Q: What does r2SCAN give for Na2SrP4O12 [I-4]?
A: The density is 2.92 g/cm³, the energy above competing phases is 40 meV/atom and the cohesive energy is 5.25 eV/atom.